Relaxed structures from a DFT study of Mg substituting for Ni at the Σ3 (111)[1-10] symmetric tilt grain boundary in CsCl-type NiAl

They can include metastable forms and reference structures, such as a clean host or a free molecule. Learned potentials proposed many of the starting structures, and made any amorphous part.

A periodic cell (Al64MgNi63), relaxed in r2SCAN with the first 20 atoms held:
128
Lattice="8.0999 0 0 4.05 7.0148 0 0 0 27.1272" pbc="T T T"
Al 1.012 0.585 0
Al 5.062 0.585 0
Al 3.037 4.092 0
Al 7.087 4.092 0
Ni 5.062 2.923 1.181
Ni 9.112 2.923 1.181
Ni 7.087 6.43 1.181
Ni 11.137 6.43 1.181
Al 3.037 1.754 1.759
Al 7.087 1.754 1.759
Al 5.062 5.261 1.759
Al 9.112 5.261 1.759
Al 3.037 1.754 25.368
Al 7.087 1.754 25.368
Al 5.062 5.261 25.368
Al 9.112 5.261 25.368
Ni 5.062 2.923 25.946
Ni 9.112 2.923 25.946
Ni 7.087 6.43 25.946
Ni 11.137 6.43 25.946
Ni 1.013 0.585 2.577
Ni 5.063 0.583 2.574
Ni 3.036 4.094 2.575
Ni 7.09 4.094 2.575
Al 5.066 2.925 3.512
Al 9.116 2.922 3.52
Al 7.088 6.434 3.52
Al 11.143 6.434 3.52
Ni 3.041 1.756 4.286
Ni 7.094 1.756 4.285
Ni 5.067 5.267 4.285
Ni 9.117 5.264 4.259
Al 1.019 0.589 5.106
Al 5.069 0.586 5.099
Al 3.041 4.097 5.099
Al 7.096 4.097 5.099
Ni 5.071 2.928 5.944
Ni 9.121 2.914 5.972
Ni 7.084 6.443 5.972
Ni 11.158 6.442 5.973
Al 9.12 5.266 6.722
Al 3.045 1.758 6.779
Al 7.096 1.759 6.779
Al 5.071 5.267 6.779
Ni 1.021 0.59 7.595
Ni 5.071 0.576 7.562
Ni 3.034 4.104 7.562
Ni 7.107 4.104 7.563
Al 5.071 2.928 8.345
Al 9.121 2.905 8.443
Al 7.076 6.448 8.443
Al 11.167 6.448 8.443
Ni 9.121 5.267 9.13
Ni 3.058 1.766 9.308
Ni 7.086 1.766 9.307
Ni 5.072 5.255 9.308
Al 5.073 0.475 10
Al 2.947 4.157 10
Al 7.199 4.157 10.001
Al 1.023 0.591 10.066
Mg 5.074 2.93 10.99
Ni 9.125 2.917 11.014
Ni 7.088 6.445 11.014
Ni 11.162 6.445 11.014
Al 9.125 5.269 11.773
Al 2.971 1.716 11.927
Al 7.179 1.716 11.926
Al 5.075 5.36 11.926
Ni 1.025 0.593 12.448
Ni 5.075 0.604 12.372
Ni 3.06 4.095 12.372
Ni 7.09 4.094 12.373
Al 9.124 2.97 13.607
Al 7.133 6.418 13.607
Al 11.115 6.418 13.607
Al 5.074 2.93 13.685
Ni 1.026 0.593 14.774
Ni 5.076 0.595 14.763
Ni 3.053 4.099 14.763
Ni 7.098 4.099 14.764
Al 9.125 5.269 15.348
Al 3.046 1.759 15.365
Al 7.105 1.759 15.364
Al 5.075 5.275 15.364
Ni 5.075 2.931 16.19
Ni 9.125 2.933 16.173
Ni 7.101 6.437 16.173
Ni 11.148 6.437 16.172
Al 1.022 0.591 17.115
Al 5.072 0.589 17.11
Al 3.045 4.099 17.11
Al 7.099 4.099 17.11
Ni 3.047 1.76 17.88
Ni 7.094 1.76 17.88
Ni 5.07 5.264 17.88
Ni 9.121 5.267 17.876
Al 5.07 2.928 18.703
Al 9.12 2.928 18.698
Al 7.095 6.435 18.698
Al 11.145 6.435 18.698
Ni 1.019 0.589 19.558
Ni 5.069 0.587 19.558
Ni 3.043 4.097 19.558
Ni 7.096 4.097 19.559
Al 3.044 1.758 20.362
Al 7.094 1.758 20.362
Al 5.069 5.266 20.362
Al 9.119 5.266 20.362
Ni 5.07 2.928 21.166
Ni 9.12 2.928 21.165
Ni 7.095 6.435 21.165
Ni 11.144 6.435 21.165
Al 1.018 0.588 22.024
Al 5.068 0.588 22.025
Al 3.043 4.096 22.025
Al 7.093 4.096 22.025
Ni 3.042 1.757 22.846
Ni 7.092 1.757 22.846
Ni 5.067 5.265 22.846
Ni 9.117 5.264 22.847
Al 5.066 2.925 23.61
Al 9.116 2.925 23.61
Al 7.091 6.433 23.61
Al 11.141 6.433 23.61
Ni 1.013 0.585 24.55
Ni 3.038 4.092 24.55
Ni 5.063 0.585 24.55
Ni 7.088 4.093 24.55

A periodic cell (Al64MgNi63), relaxed in r2SCAN with the first 20 atoms held:
128
Lattice="8.0999 0 0 4.05 7.0148 0 0 0 27.1272" pbc="T T T"
Al 1.012 0.585 0
Al 5.062 0.585 0
Al 3.037 4.092 0
Al 7.087 4.092 0
Ni 5.062 2.923 1.181
Ni 9.112 2.923 1.181
Ni 7.087 6.43 1.181
Ni 11.137 6.43 1.181
Al 3.037 1.754 1.759
Al 7.087 1.754 1.759
Al 5.062 5.261 1.759
Al 9.112 5.261 1.759
Al 3.037 1.754 25.368
Al 7.087 1.754 25.368
Al 5.062 5.261 25.368
Al 9.112 5.261 25.368
Ni 5.062 2.923 25.946
Ni 9.112 2.923 25.946
Ni 7.087 6.43 25.946
Ni 11.137 6.43 25.946
Ni 1.013 0.585 2.575
Ni 5.063 0.585 2.574
Ni 3.038 4.093 2.574
Ni 7.088 4.093 2.574
Al 5.066 2.925 3.516
Al 9.116 2.926 3.515
Al 7.091 6.432 3.515
Al 11.14 6.432 3.515
Ni 3.042 1.757 4.274
Ni 7.091 1.757 4.273
Ni 5.067 5.263 4.273
Ni 9.117 5.264 4.273
Al 1.018 0.588 5.088
Al 5.068 0.59 5.097
Al 3.044 4.095 5.097
Al 7.091 4.095 5.097
Ni 5.07 2.927 5.963
Ni 9.12 2.926 5.959
Ni 7.094 6.436 5.959
Ni 11.146 6.436 5.959
Al 9.12 5.266 6.737
Al 3.047 1.759 6.756
Al 7.092 1.76 6.755
Al 5.07 5.262 6.755
Ni 1.019 0.589 7.535
Ni 5.07 0.577 7.569
Ni 3.034 4.103 7.568
Ni 7.105 4.102 7.569
Al 5.07 2.927 8.412
Al 9.121 2.924 8.436
Al 7.092 6.437 8.436
Al 11.149 6.437 8.435
Ni 3.046 1.759 9.229
Ni 7.096 1.759 9.225
Ni 5.071 5.266 9.225
Ni 9.121 5.266 9.18
Al 1.022 0.59 9.947
Al 5.072 0.563 10.018
Al 3.024 4.112 10.018
Al 7.122 4.112 10.018
Ni 5.074 2.93 10.881
Ni 9.126 2.876 11.046
Ni 7.053 6.466 11.046
Ni 11.198 6.466 11.046
Al 3.167 1.829 11.692
Al 6.983 1.829 11.689
Al 5.076 5.133 11.689
Al 9.125 5.268 11.687
Ni 5.076 0.583 12.389
Ni 3.043 4.105 12.389
Ni 7.108 4.104 12.389
Mg 1.024 0.591 12.563
Al 5.075 2.93 13.575
Al 9.125 3.139 13.642
Al 7.281 6.334 13.642
Al 10.968 6.333 13.642
Ni 5.076 0.591 14.789
Ni 3.05 4.101 14.789
Ni 7.103 4.101 14.789
Ni 1.028 0.594 14.866
Al 3.049 1.761 15.311
Al 7.104 1.76 15.31
Al 5.076 5.273 15.31
Al 9.125 5.269 15.469
Ni 5.076 2.931 16.158
Ni 9.126 2.907 16.198
Ni 7.08 6.45 16.198
Ni 11.17 6.449 16.197
Al 5.073 0.589 17.123
Al 3.046 4.099 17.123
Al 7.099 4.099 17.123
Al 1.022 0.59 17.176
Ni 3.049 1.761 17.863
Ni 7.093 1.761 17.862
Ni 5.072 5.263 17.862
Ni 9.121 5.266 17.935
Al 5.071 2.928 18.696
Al 9.121 2.923 18.715
Al 7.092 6.437 18.715
Al 11.149 6.437 18.714
Ni 1.019 0.589 19.598
Ni 5.069 0.591 19.563
Ni 3.046 4.095 19.563
Ni 7.092 4.095 19.563
Al 3.046 1.759 20.363
Al 7.093 1.759 20.363
Al 5.069 5.263 20.363
Al 9.119 5.265 20.383
Ni 5.07 2.927 21.161
Ni 9.12 2.923 21.177
Ni 7.091 6.436 21.177
Ni 11.148 6.437 21.176
Al 1.018 0.588 22.041
Al 5.068 0.59 22.029
Al 3.045 4.095 22.029
Al 7.092 4.095 22.029
Ni 9.117 5.264 22.849
Ni 3.043 1.757 22.851
Ni 7.091 1.758 22.851
Ni 5.067 5.263 22.851
Al 5.066 2.925 23.61
Al 9.116 2.926 23.614
Al 7.091 6.432 23.614
Al 11.14 6.432 23.614
Ni 1.013 0.585 24.555
Ni 5.062 0.586 24.552
Ni 3.038 4.092 24.552
Ni 7.087 4.092 24.552

A slab (Al64MgNi63), relaxed in r2SCAN with the first 20 atoms held:
128
Lattice="8.0999 0 0 4.05 7.0148 0 0 0 38.69" pbc="T T F"
Al 3.035 1.76 18.097
Al 7.085 1.76 18.097
Al 5.06 5.267 18.097
Al 9.11 5.267 18.097
Ni 5.06 2.929 18.69
Ni 9.11 2.929 18.69
Ni 7.085 6.436 18.69
Ni 11.135 6.436 18.69
Al 1.01 0.59 19.867
Al 5.06 0.59 19.867
Al 3.035 4.098 19.867
Al 7.085 4.098 19.867
Ni 5.06 2.929 21.057
Ni 9.11 2.929 21.057
Ni 7.085 6.436 21.057
Ni 11.135 6.436 21.057
Al 3.035 1.76 21.625
Al 7.085 1.76 21.625
Al 5.06 5.267 21.625
Al 9.11 5.267 21.625
Al 5.061 2.927 6.523
Al 9.111 2.927 6.523
Al 7.086 6.434 6.523
Al 11.136 6.434 6.523
Ni 1.011 0.585 7.367
Ni 5.061 0.585 7.367
Ni 3.036 4.093 7.367
Ni 7.086 4.093 7.367
Al 3.036 1.755 8.04
Al 7.086 1.755 8.04
Al 5.061 5.263 8.04
Al 9.111 5.263 8.04
Ni 5.061 2.924 8.956
Ni 9.111 2.924 8.956
Ni 7.086 6.431 8.956
Ni 11.136 6.431 8.956
Al 1.011 0.587 9.781
Al 5.061 0.587 9.781
Al 3.036 4.094 9.781
Al 7.086 4.094 9.781
Ni 3.036 1.757 10.591
Ni 7.086 1.757 10.591
Ni 5.061 5.264 10.591
Ni 9.111 5.264 10.591
Al 5.061 2.926 11.422
Al 9.111 2.926 11.422
Al 7.086 6.433 11.422
Al 11.136 6.433 11.422
Ni 1.011 0.59 12.27
Ni 5.061 0.59 12.27
Ni 3.036 4.098 12.27
Ni 7.086 4.098 12.27
Al 3.036 1.758 13.083
Al 7.085 1.758 13.083
Al 5.06 5.265 13.083
Al 9.11 5.266 13.083
Ni 5.06 2.926 13.886
Ni 9.11 2.926 13.886
Ni 7.085 6.433 13.886
Ni 11.135 6.433 13.886
Al 1.01 0.589 14.75
Al 5.06 0.589 14.75
Al 3.035 4.096 14.75
Al 7.085 4.096 14.75
Ni 3.035 1.758 15.568
Ni 7.085 1.758 15.568
Ni 5.06 5.265 15.568
Ni 9.11 5.265 15.568
Al 5.06 2.927 16.342
Al 9.11 2.927 16.342
Al 7.085 6.435 16.342
Al 11.135 6.435 16.342
Ni 1.01 0.59 17.282
Ni 5.06 0.59 17.282
Ni 3.035 4.098 17.282
Ni 7.085 4.098 17.282
Ni 1.01 0.59 22.46
Ni 5.06 0.59 22.458
Ni 3.035 4.098 22.459
Ni 7.085 4.098 22.459
Al 5.06 2.927 23.401
Al 9.11 2.926 23.398
Al 7.085 6.435 23.398
Al 11.135 6.435 23.398
Ni 9.11 5.264 24.149
Ni 3.032 1.756 24.156
Ni 7.087 1.756 24.156
Ni 5.06 5.268 24.155
Al 1.01 0.588 24.996
Al 5.06 0.591 24.988
Al 3.037 4.095 24.988
Al 7.082 4.095 24.988
Ni 9.11 2.924 25.845
Ni 7.082 6.436 25.846
Ni 11.137 6.436 25.846
Ni 5.06 2.927 25.86
Al 9.109 5.264 26.631
Al 3.034 1.756 26.657
Al 7.085 1.756 26.657
Al 5.059 5.265 26.657
Ni 1.009 0.588 27.481
Ni 5.059 0.574 27.465
Ni 3.023 4.101 27.466
Ni 7.095 4.101 27.465
Al 5.059 2.926 28.316
Al 9.109 2.918 28.344
Al 7.078 6.438 28.344
Al 11.141 6.438 28.344
Ni 3.023 1.75 29.145
Ni 7.096 1.751 29.145
Ni 5.059 5.277 29.147
Ni 9.109 5.264 29.073
Al 5.059 0.559 29.91
Al 3.009 4.11 29.91
Al 7.109 4.11 29.91
Al 1.009 0.589 29.959
Ni 5.059 2.925 30.764
Ni 9.109 2.877 30.94
Ni 7.043 6.456 30.938
Ni 11.176 6.456 30.939
Al 3.137 1.816 31.599
Al 6.981 1.816 31.599
Al 5.059 5.144 31.6
Al 9.109 5.264 31.638
Ni 5.059 0.566 32.196
Ni 3.015 4.105 32.197
Ni 7.103 4.105 32.197
Mg 1.01 0.586 32.786

A slab (Al64MgNi63), relaxed in r2SCAN with the first 20 atoms held:
128
Lattice="8.0999 0 0 4.05 7.0148 0 0 0 38.69" pbc="T T F"
Al 3.035 1.76 18.097
Al 7.085 1.76 18.097
Al 5.06 5.267 18.097
Al 9.11 5.267 18.097
Ni 5.06 2.929 18.69
Ni 9.11 2.929 18.69
Ni 7.085 6.436 18.69
Ni 11.135 6.436 18.69
Al 1.01 0.59 19.867
Al 5.06 0.59 19.867
Al 3.035 4.098 19.867
Al 7.085 4.098 19.867
Ni 5.06 2.929 21.057
Ni 9.11 2.929 21.057
Ni 7.085 6.436 21.057
Ni 11.135 6.436 21.057
Al 3.035 1.76 21.625
Al 7.085 1.76 21.625
Al 5.06 5.267 21.625
Al 9.11 5.267 21.625
Mg 1.01 0.587 5.632
Al 9.11 3.297 6.432
Al 7.407 6.245 6.432
Al 10.814 6.245 6.432
Al 5.061 2.926 6.58
Ni 5.06 0.623 7.41
Ni 3.069 4.073 7.411
Ni 7.052 4.073 7.411
Al 2.973 1.719 8.016
Al 7.147 1.719 8.016
Al 5.06 5.338 8.012
Al 9.11 5.263 8.236
Ni 9.11 2.919 8.948
Ni 7.081 6.433 8.947
Ni 11.14 6.433 8.947
Ni 5.06 2.924 8.967
Al 1.01 0.586 9.717
Al 5.061 0.587 9.797
Al 3.036 4.093 9.799
Al 7.085 4.093 9.799
Ni 3.023 1.748 10.565
Ni 7.098 1.748 10.565
Ni 5.06 5.279 10.563
Ni 9.11 5.264 10.68
Al 5.06 2.926 11.419
Al 9.11 2.909 11.422
Al 7.071 6.441 11.421
Al 11.15 6.441 11.421
Ni 1.01 0.59 12.273
Ni 5.06 0.583 12.262
Ni 3.029 4.101 12.265
Ni 7.091 4.101 12.265
Al 3.035 1.758 13.077
Al 7.086 1.758 13.077
Al 5.06 5.266 13.077
Al 9.11 5.265 13.116
Ni 5.06 2.927 13.871
Ni 9.11 2.92 13.893
Ni 7.081 6.437 13.894
Ni 11.14 6.437 13.894
Al 1.01 0.589 14.748
Al 5.06 0.593 14.747
Al 3.039 4.094 14.747
Al 7.081 4.094 14.747
Ni 3.033 1.756 15.573
Ni 7.087 1.756 15.573
Ni 5.06 5.268 15.574
Ni 9.11 5.265 15.574
Al 5.06 2.927 16.337
Al 9.11 2.928 16.342
Al 7.086 6.434 16.342
Al 11.134 6.434 16.342
Ni 1.01 0.59 17.276
Ni 5.06 0.591 17.278
Ni 3.036 4.097 17.277
Ni 7.084 4.097 17.277
Ni 1.01 0.59 22.461
Ni 5.06 0.59 22.461
Ni 3.035 4.097 22.461
Ni 7.085 4.097 22.461
Al 5.06 2.926 23.397
Al 9.11 2.926 23.397
Al 7.085 6.434 23.397
Al 11.135 6.434 23.397
Ni 3.035 1.756 24.157
Ni 7.085 1.756 24.157
Ni 5.06 5.264 24.157
Ni 9.11 5.264 24.157
Al 1.01 0.587 24.991
Al 5.06 0.587 24.991
Al 3.035 4.094 24.991
Al 7.085 4.094 24.991
Ni 5.06 2.926 25.845
Ni 9.11 2.926 25.845
Ni 7.085 6.433 25.845
Ni 11.135 6.433 25.845
Al 3.035 1.755 26.653
Al 7.085 1.755 26.654
Al 5.06 5.263 26.654
Al 9.11 5.263 26.653
Ni 1.01 0.586 27.467
Ni 5.06 0.586 27.467
Ni 3.035 4.093 27.467
Ni 7.085 4.093 27.467
Al 5.06 2.925 28.331
Al 9.11 2.925 28.331
Al 7.085 6.432 28.331
Al 11.135 6.432 28.331
Ni 3.035 1.755 29.136
Ni 7.085 1.755 29.136
Ni 5.06 5.262 29.136
Ni 9.11 5.262 29.136
Al 1.01 0.586 29.916
Al 5.06 0.586 29.916
Al 3.035 4.093 29.916
Al 7.085 4.093 29.916
Ni 5.06 2.923 30.857
Ni 9.11 2.923 30.857
Ni 7.085 6.431 30.857
Ni 11.135 6.431 30.857
Al 3.035 1.754 31.672
Al 7.085 1.754 31.673
Al 5.06 5.262 31.672
Al 9.11 5.262 31.672
Ni 1.01 0.585 32.183
Ni 5.06 0.585 32.183
Ni 3.035 4.093 32.183
Ni 7.085 4.093 32.183

A slab (Al64MgNi63), relaxed in r2SCAN with the first 20 atoms held:
128
Lattice="8.0999 0 0 4.05 7.0148 0 0 0 38.69" pbc="T T F"
Al 3.035 1.76 18.097
Al 7.085 1.76 18.097
Al 5.06 5.267 18.097
Al 9.11 5.267 18.097
Ni 5.06 2.929 18.69
Ni 9.11 2.929 18.69
Ni 7.085 6.436 18.69
Ni 11.135 6.436 18.69
Al 1.01 0.59 19.867
Al 5.06 0.59 19.867
Al 3.035 4.098 19.867
Al 7.085 4.098 19.867
Ni 5.06 2.929 21.057
Ni 9.11 2.929 21.057
Ni 7.085 6.436 21.057
Ni 11.135 6.436 21.057
Al 3.035 1.76 21.625
Al 7.085 1.76 21.625
Al 5.06 5.267 21.625
Al 9.11 5.267 21.625
Mg 7.084 1.755 5.413
Al 4.904 3.017 6.495
Al 9.264 3.017 6.495
Al 11.134 6.252 6.495
Al 7.084 6.434 6.545
Ni 0.954 0.617 7.247
Ni 5.115 0.617 7.247
Ni 7.084 4.028 7.247
Ni 3.034 4.093 7.449
Al 3.034 1.726 8.071
Al 5.084 5.277 8.071
Al 9.084 5.277 8.071
Al 7.084 1.755 8.197
Ni 5.047 2.93 8.929
Ni 9.121 2.93 8.929
Ni 11.134 6.418 8.929
Ni 7.084 6.429 8.976
Al 1.01 0.586 9.749
Al 5.059 0.586 9.749
Al 7.084 4.092 9.75
Al 3.034 4.094 9.82
Ni 3.035 1.748 10.605
Ni 7.085 1.756 10.63
Ni 5.067 5.268 10.605
Ni 9.102 5.268 10.605
Al 5.06 2.925 11.414
Al 9.109 2.925 11.413
Al 7.085 6.433 11.424
Al 11.135 6.433 11.414
Ni 1.009 0.59 12.262
Ni 5.06 0.59 12.262
Ni 3.034 4.098 12.273
Ni 7.085 4.097 12.263
Al 3.035 1.757 13.088
Al 7.085 1.758 13.096
Al 5.061 5.266 13.088
Al 9.108 5.266 13.088
Ni 5.058 2.928 13.883
Ni 9.111 2.928 13.883
Ni 7.084 6.434 13.887
Ni 11.134 6.432 13.883
Al 1.009 0.59 14.746
Al 5.06 0.59 14.747
Al 7.085 4.095 14.747
Al 3.035 4.096 14.751
Ni 3.034 1.756 15.573
Ni 7.085 1.757 15.578
Ni 5.061 5.266 15.573
Ni 9.108 5.266 15.574
Al 5.059 2.928 16.34
Al 9.111 2.928 16.34
Al 7.085 6.435 16.341
Al 11.135 6.434 16.34
Ni 1.009 0.59 17.278
Ni 5.06 0.59 17.279
Ni 3.035 4.098 17.28
Ni 7.085 4.097 17.278
Ni 1.01 0.59 22.465
Ni 5.06 0.589 22.462
Ni 3.035 4.097 22.462
Ni 7.085 4.097 22.462
Al 5.06 2.926 23.397
Al 9.11 2.929 23.4
Al 7.087 6.433 23.4
Al 11.133 6.433 23.4
Ni 3.035 1.757 24.149
Ni 7.085 1.757 24.148
Ni 5.06 5.263 24.149
Ni 9.11 5.264 24.159
Al 1.01 0.587 24.987
Al 5.06 0.586 24.994
Al 3.034 4.096 24.995
Al 7.087 4.096 24.995
Ni 5.06 2.926 25.843
Ni 9.11 2.922 25.852
Ni 7.081 6.435 25.851
Ni 11.139 6.435 25.851
Al 3.037 1.757 26.637
Al 7.083 1.757 26.637
Al 5.06 5.262 26.638
Al 9.11 5.263 26.657
Ni 1.01 0.587 27.476
Ni 5.06 0.597 27.482
Ni 3.044 4.088 27.482
Ni 7.076 4.088 27.482
Al 5.06 2.926 28.346
Al 9.11 2.935 28.333
Al 7.094 6.428 28.332
Al 11.126 6.428 28.332
Ni 3.011 1.742 29.095
Ni 7.109 1.742 29.095
Ni 5.06 5.291 29.095
Ni 9.11 5.263 29.137
Al 1.01 0.587 29.919
Al 5.06 0.631 29.94
Al 3.073 4.072 29.94
Al 7.047 4.072 29.94
Ni 9.11 2.92 30.858
Ni 7.081 6.434 30.857
Ni 11.139 6.434 30.857
Al 3.077 1.779 31.645
Al 7.043 1.779 31.645
Al 5.06 5.215 31.646
Al 9.11 5.263 31.618
Ni 5.06 0.543 32.221
Ni 1.01 0.587 32.18
Ni 2.998 4.115 32.221
Ni 7.123 4.115 32.221

A slab (Al64MgNi63), relaxed in r2SCAN with the first 20 atoms held:
128
Lattice="8.0999 0 0 4.05 7.0148 0 0 0 38.69" pbc="T T F"
Al 3.035 1.76 18.097
Al 7.085 1.76 18.097
Al 5.06 5.267 18.097
Al 9.11 5.267 18.097
Ni 5.06 2.929 18.69
Ni 9.11 2.929 18.69
Ni 7.085 6.436 18.69
Ni 11.135 6.436 18.69
Al 1.01 0.59 19.867
Al 5.06 0.59 19.867
Al 3.035 4.098 19.867
Al 7.085 4.098 19.867
Ni 5.06 2.929 21.057
Ni 9.11 2.929 21.057
Ni 7.085 6.436 21.057
Ni 11.135 6.436 21.057
Al 3.035 1.76 21.625
Al 7.085 1.76 21.625
Al 5.06 5.267 21.625
Al 9.11 5.267 21.625
Al 5.061 2.925 6.523
Al 9.111 2.925 6.523
Al 7.086 6.432 6.523
Al 11.136 6.432 6.523
Ni 1.011 0.583 7.367
Ni 5.061 0.583 7.367
Ni 3.036 4.091 7.367
Ni 7.086 4.091 7.367
Al 3.036 1.753 8.04
Al 7.086 1.753 8.04
Al 5.061 5.261 8.04
Al 9.111 5.261 8.04
Ni 5.061 2.922 8.956
Ni 9.111 2.922 8.956
Ni 7.086 6.429 8.956
Ni 11.136 6.429 8.956
Al 1.011 0.585 9.781
Al 5.061 0.585 9.781
Al 3.036 4.092 9.781
Al 7.086 4.092 9.781
Ni 3.036 1.755 10.591
Ni 7.086 1.755 10.591
Ni 5.061 5.263 10.591
Ni 9.111 5.263 10.591
Al 5.061 2.924 11.422
Al 9.111 2.924 11.422
Al 7.086 6.431 11.422
Al 11.136 6.431 11.422
Ni 1.011 0.589 12.27
Ni 5.061 0.589 12.27
Ni 3.036 4.096 12.27
Ni 7.086 4.096 12.27
Al 3.036 1.757 13.083
Al 7.086 1.757 13.083
Al 5.061 5.264 13.083
Al 9.111 5.264 13.083
Ni 5.06 2.925 13.886
Ni 9.11 2.925 13.886
Ni 7.085 6.432 13.886
Ni 11.135 6.432 13.886
Al 1.01 0.588 14.75
Al 5.06 0.588 14.75
Al 3.035 4.096 14.75
Al 7.085 4.096 14.75
Ni 3.035 1.757 15.568
Ni 7.085 1.757 15.568
Ni 5.06 5.265 15.568
Ni 9.11 5.265 15.569
Al 5.06 2.927 16.342
Al 9.11 2.927 16.342
Al 7.085 6.434 16.342
Al 11.135 6.434 16.342
Ni 1.01 0.59 17.281
Ni 5.06 0.59 17.282
Ni 3.035 4.098 17.281
Ni 7.085 4.098 17.282
Ni 1.01 0.59 22.461
Ni 5.06 0.59 22.457
Ni 3.034 4.098 22.457
Ni 7.086 4.098 22.457
Al 5.06 2.927 23.397
Al 9.11 2.926 23.399
Al 7.085 6.435 23.399
Al 11.136 6.435 23.399
Ni 9.11 5.264 24.14
Ni 3.032 1.756 24.158
Ni 7.088 1.756 24.158
Ni 5.06 5.266 24.159
Al 1.01 0.588 24.993
Al 5.06 0.587 24.986
Al 3.034 4.096 24.986
Al 7.086 4.096 24.986
Ni 5.06 2.927 25.845
Ni 9.11 2.914 25.852
Ni 7.075 6.44 25.852
Ni 11.146 6.44 25.852
Al 9.11 5.263 26.623
Al 3.037 1.757 26.663
Al 7.083 1.757 26.663
Al 5.06 5.261 26.664
Ni 1.01 0.587 27.484
Ni 5.06 0.581 27.455
Ni 3.031 4.096 27.456
Ni 7.089 4.096 27.456
Al 5.06 2.925 28.316
Al 9.11 2.908 28.334
Al 7.07 6.441 28.333
Al 11.15 6.441 28.333
Ni 9.11 5.263 29.063
Ni 3.027 1.751 29.177
Ni 7.093 1.751 29.177
Ni 5.06 5.272 29.178
Al 5.06 0.53 29.885
Al 2.984 4.124 29.885
Al 7.136 4.124 29.885
Al 1.01 0.588 29.977
Ni 9.11 2.931 30.872
Ni 7.09 6.428 30.871
Ni 11.13 6.428 30.871
Mg 5.06 2.925 31.205
Al 9.11 5.263 31.613
Al 2.907 1.681 31.784
Al 7.213 1.681 31.784
Al 5.06 5.412 31.785
Ni 5.06 0.57 32.174
Ni 3.02 4.102 32.175
Ni 7.1 4.103 32.175
Ni 1.01 0.587 32.344
